Q: What does optB88-vdW give for Cd3Zn2Se3STe [Cm] (remark: doubtful: the gap is so narrow that the bands may be inverted)?
A: The direction-averaged hole mass m$_h$ (harmonic mean) is 0.534 m_e.

Q: What does DFT-r2SCAN give for La$_2$PTe [R$\bar{3}$m, No. 166]?
A: The E$_{form}$ is -1.92 eV per atom.